First-principles data

## Pd2Pt8Ge (#12)
r²SCAN results
small-sphere absorption in water over the 400–700 nm range: 13 μm²/μm³
small-sphere absorption in water over the 700–1350 nm range: 2.6 μm²/μm³

## PaOAt2 (#160)
r²SCAN+rVV10 results
calculated bandgap: 0.11 eV